Simulation summary

Crystal; Space group; Theory; Theoretical smallest direct gap [eV]; Theoretical fundamental gap including spin–orbit effects [eV]; Crystal density [g/cm³]; ΔE vs. competing phases [meV/atom]
magnesium iodate (Mg(IO₃)₂); P2₁, No. 4; PBE0; 5.93; 5.86; 4.49; -121